{"formula": "LuAu3Al7", "sg": "R-3c", "xc": "r2SCAN", "Au–Al nearest-neighbor distance [angstrom]": 2.57, "Lu–Au nearest-neighbor distance [angstrom]": 3.21}
{"formula": "LiCoGe", "sg": "P4/nmm", "xc": "r2SCAN", "spectral width of the hyperbolic regime [eV]": 0.00, "average interband ε₂ between 800 and 2500 nm": 20}
{"formula": "orthorhombic SrUO4", "xc": "r2SCAN", "electron effective mass along the c axis [m_0]": 12}
{"formula": "RbSi3As3", "sg": "Pbam", "xc": "HSE06", "computed direct gap E_g^dir [eV]": 1.99, "computed electronic band gap E_g with SOC included [eV]": 1.95}
{"formula": "La4PtBr5", "sg": "P-1", "xc": "r2SCAN+rVV10", "E_hull [meV per atom]": 6, "cohesive energy per atom [eV atom⁻¹]": 4.89, "crystallographic density D_x [g cm⁻³]": 6.05, "formation energy E_f calculated with spin–orbit coupling (SOC) [eV atom⁻¹]": -1.841}
{"formula": "MnFeCo6", "sg": "Amm2", "xc": "r2SCAN", "ω_p [eV]": 6.56, "root-mean-square Fermi velocity [×10⁵ m/s]": 5.25, "product of electrical resistivity ρ and carrier mean free path λ [×10⁻¹⁶ Ω m²]": 7.84, "ħω_p,min [eV]": 6.31, "max. plasma freq. [eV]": 6.72, "resistivity scaling figure of merit ρλ for the best axis [×10⁻¹⁶ Ω m²]": 7.23}
{"formula": "C13H11BrN2O3S", "sg": "P21", "xc": "r2SCAN+SOC", "valence-band spin splitting [meV]": 0.00, "spin-splitting energy ΔE (CB) [meV]": 0.00}
{"formula": "KBa2Bi2O7", "sg": "I4mm", "xc": "r2SCAN", "barium 5d density of states at the Fermi energy per eV per barium atom": 0.008, "bismuth 6s density of states at the Fermi energy per eV per bismuth atom": 0.16, "bismuth 6p density of states at the Fermi energy per eV per bismuth atom": 0.024, "oxygen 2p density of states at the Fermi energy per eV per oxygen atom": 0.11}
{"formula": "Ni2GaAs", "sg": "P21/c", "xc": "r2SCAN", "abs. cross section per particle volume (small sphere in water, 400–700 nm) [μm²/μm³]": 15, "abs. cross section per particle volume (small sphere in water, 700–1350 nm) [μm²/μm³]": 4.9}
{"formula": "Sr2CaRh4As3", "sg": "P-4m2", "xc": "r2SCAN", "unsigned quadrupole coupling constant (QCC) of Ca [MHz]": 2.97, "highest NQR transition frequency for Ca [MHz]": 0.637}
{"formula": "SrLuCuTeSe2", "sg": "Cmcm", "xc": "r2SCAN+rVV10", "occupied Te 5s band centre relative to the VBM [eV]": -11.47, "number of 5p electrons per tellurium atom in filled states": 4.9, "occupied Te 5p band centre relative to the VBM [eV]": -2.98, "number of 4p electrons per selenium atom in filled states": 4.9, "occupied Se 4p band centre relative to the VBM [eV]": -3.10}
{"formula": "CsNiPaTe3", "sg": "P21/m", "xc": "r2SCAN+rVV10", "computed electronic band gap [eV]": 0.00}
{"formula": "Hf2PtZn", "sg": "Amm2", "xc": "r2SCAN", "DOS at the Fermi level [per eV per atom]": 0.71}
{"formula": "YCu3Si2", "sg": "C2/m", "xc": "r2SCAN", "number of 4d electrons per yttrium atom in filled states": 2.3, "normalized first moment of the occupied Y 4d projected density of states about E_F [eV]": -2.55, "number of 3d electrons per copper atom in filled states": 9.7, "normalized first moment of the occupied Cu 3d projected density of states about E_F [eV]": -3.56, "number of 3p electrons per silicon atom in filled states": 3.4, "normalized first moment of the occupied Si 3p projected density of states about E_F [eV]": -3.45}
{"formula": "Tl2UBr4F2", "sg": "C2/m", "xc": "HSE06", "computed electronic band gap [eV]": 3.44}
{"formula": "Rb3CoRh2S6", "sg": "C2/m", "xc": "r2SCAN", "effective hole mass parallel to b [m_0]": 1.2, "m*_h,a [m_0]": 1.3, "hole effective mass perpendicular to the ab plane [m_0]": 2.5}